1. diamond-cubic Ge [Fd-3m], Cd on a lattice site, at the measured lattice, charge 0, spin 1, about C3v symmetry, nucleus: Ge with 3 Ge at 2.43 Å and 1 Cd at 2.51 Å, 4.17 Å from the atom with the most spin: HSE06 (remark: probably depends on the cell's size; sensitive to the k-mesh; rough, as it's sensitive to the k-mesh; the isotropic part lacks core polarization) ⁷³Ge principal hyperfine coupling constant of smallest magnitude 4.01 MHz, ⁷³Ge A-tensor principal component (second largest in magnitude) 4.01 MHz, principal ⁷³Ge HFCC of greatest magnitude 4.56 MHz